Computed values

crystal	case	method	remark	result
[110]-axis ATGB with a 78.6° tilt angle and (0 0 1)/(-7 7 2) boundary planes in CsCl-structure RuAl	-	RPBE	not checked against measurements	grain boundary energy 1.51 J/m²
amorphous InGaZnO4 cooled from the melt at 270 K/ps	O atom (bonded to 2 In and 1 Zn; to 3 In and 1 Zn without the defect; 2.75 Å from the defect) at an O vacancy holding one H (charge +1; as H on metal; the missing O was bonded to 2 In, 1 Ga and 1 Zn; nearest metals Ga at 1.8 Å, Zn at 2.2 Å, In at 2.6 Å, In at 2.8 Å and Ga at 3.3 Å)	r²SCAN	such values missed their lab check; a learned potential made the glass	quadrupole coupling C_Q of ¹⁷O -3.61 MHz; field-gradient asymmetry η 0.06
isolated S adatom on an unsupported 1T-ZrS2 monolayer	-	HSE06	not checked against measurements	formation energy when neutral (from α-S) 0.68 eV; formation energy when neutral (Zr-rich) 3.33 eV; formation energy when neutral (S-rich) 0.68 eV
amorphous TiO2 with 4.1 OH per nm²	reaction C2H5O* + H2O → EtOH + OH* at a full inhibitor layer of ethanol (bound by EtOH + OH* → C2H5O* + H2O; 4.1 per nm²), 1.46 nm² cell	optB88-vdW//r²SCAN+rVV10	r2SCAN+rVV10 missed its lab check on layers' densities and losses; one patch of a glass that a learned potential made	activation barrier (from the adsorbed state) 0.83 eV; transition-state energy (relative to the separated reactants) 0.05 eV; reaction energy (from the separated reactants to the adsorbed products) -0.27 eV; reaction energy (from the separated reactants to the separated products) 0.48 eV; desorption energy of the gaseous product 0.75 eV
H-precovered Si0.5Ge0.5(001)-(2×1), reaction site excepted, under −2.0% epitaxial strain to match Si	reaction Cl* + H* → HCl(g) (recombinative desorption) at the two atoms of one dimer (Si-Cl and Si-H), 2.36 nm² cell	r²SCAN+rVV10	one random arrangement of the alloy	zero-point correction to the reaction energy (to the separated products) -0.08 eV
gas-phase reaction CH3CHCHN(CH3)CH3 → HN(CH3)2 + CH3CCH	-	r²SCAN-D4//PBE0-D3(BJ)	not checked against measurements	reaction enthalpy at 298 K 158.3 kJ/mol
ion-pair production in the gas phase (e + WCl2Br2 → WCl2Br⁺ + Br⁻ + e)	-	ωB97M-V//ωB97X-D3(BJ)	not checked against measurements; a ground state's spin is unsure	thermochemical threshold energy at 0 K 8.10 eV
AlMe3 adsorbed on Si(111), with one OH on each top Si atom	coverage 0.87 per nm², intact	r²SCAN+rVV10	an idealized termination	vacuum level shift on adsorption 0.74 eV
α-cristobalite SiO2(101) surface with a single-silanol density of 4.9 nm⁻²	reaction O-H* + SiH2(NEt2)2 → O-SiH2(NEt2)* + HNEt2 (first ligand exchange), 1.63 nm² cell	rev-vdW-DF2//r²SCAN+rVV10	not checked against measurements	adsorption energy before reaction (negative if bound) -0.96 eV; reaction energy (from the separated reactants to the separated products) -0.90 eV; reaction energy (from the separated reactants to the separated products, at the best site found) -1.06 eV; reaction energy (from the separated reactants to the adsorbed products, before desorption) -1.26 eV; desorption energy of the gaseous product 0.36 eV
amorphous In-Ga-Zn-O (In:Ga:Zn = 1:4:1)	O atom (bonded to 2 Ga and 1 Zn at 1.84 to 2.01 Å), defect-free, quenched sample 2	r²SCAN	such values missed their lab check; a learned potential made the glass	quadrupole coupling C_Q of ¹⁷O 5.34 MHz; field-gradient asymmetry η 0.63
amorphous In-Ga-Zn-O (In:Ga:Zn = 2:1:3)	Zn atom (bonded to 4 O; 2.38 Å from the defect) at interstitial H (charge +1; as a hydroxyl; nearest metals Zn at 2.3 Å, Zn at 2.4 Å, Ga at 2.5 Å, In at 2.9 Å and In at 2.9 Å)	HSE06 on r²SCAN geometries	such values missed their lab check; a learned potential made the glass	quadrupole coupling C_Q of ⁶⁷Zn 28.4 MHz
pristine W(100)	one impact of a neutral 25 eV He atom, incident along the normal, on a line that passes 1.36 Å from W at the top and 1.23 Å from W 1.5 Å below the top, slab at 0 K, depths below the host's highest atom, negative above it	r²SCAN molecular dynamics	one trajectory, not a mean	kinetic energy of the projectile (at 12.2 fs) 16.68 eV; kinetic energy of the projectile (at 14.7 fs) 12.21 eV; kinetic energy of the projectile (at 19.1 fs) 8.16 eV; kinetic energy of the projectile (at 27.4 fs) 15.76 eV; kinetic energy of the projectile (at 42.1 fs) 13.37 eV; kinetic energy of the projectile (at 54.6 fs) 13.22 eV
gas-phase dissociation Ru(CO)4(PMe3)⁻ → Ru(CO)3(PMe3)⁻ + CO	-	ωB97M-V//ωB97X-D3(BJ)	not checked against measurements; the ion is at best metastable; a dipole-bound anion wouldn't show in this basis	dissociation energy at 0 K 0.25 eV
TiN(100) (bare) versus OH-terminated a-SiO2 at 4.1 per nm²	initial uptake of MoOCl4 after the inhibitor (dimethylamino)trimethylsilane (100 Pa; a layer with a one-molecule gap in each cell wherever it stays), precursor at 10 Pa	transition-state theory on rev-vdW-DF2//r²SCAN+rVV10 (no better than guessing on published processes)	this method missed its lab check on sticking probabilities; first steps on ideal surfaces, not a film's selectivity; one patch of a glass that a learned potential made; the slab has a lower form; this approach missed its lab check on selectivity	log10 of the uptake rate on TiN(100) over that on SiO2 (250 °C) 8.7
clean Si(001)-2x1	reaction Sn (adatom) + Si (top layer) → Sn (top layer) + Si (adatom) (an adatom's exchange into the top layer), 2.36 nm² cell	transition-state theory on rev-vdW-DF2//r²SCAN+rVV10	not checked against measurements; a bare dimer is flat rather than buckled in some state; a structure isn't fully relaxed; its electronic state is in doubt	log10 of the rate constant of crossing the barrier in s⁻¹ (400 °C) 3.9; log10 of the rate constant of crossing the barrier in s⁻¹ (600 °C) 6.0; log10 of the rate constant of crossing the barrier in s⁻¹ (800 °C) 7.2; log10 of the rate constant of crossing the barrier in s⁻¹ (1000 °C) 8.1
5-layer stack of MoS2 in AbA BcB CbC BcB CaC stacking	sites lettered from the bottom, anions in capitals	r²SCAN+rVV10	-	lattice constant (fixed at the lone layer's) 3.171 Å